1. low-density a-InGaZnO4 model with ρ = 5.24 g·cm⁻³, Ga atom (bonded to 4 O; 3.92 Å from the defect) at an O vacancy holding one H (charge +1; as H on metal; the missing O was bonded to 2 In and 2 Zn; nearest metals In at 2.0 Å, Zn at 2.2 Å, In at 2.2 Å, Zn at 2.3 Å and Ga at 3.4 Å): HSE06 on r2SCAN geometries (remark: such values missed their lab check; a learned potential made the glass) ⁷¹Ga QCC (C_Q) 19.7 MHz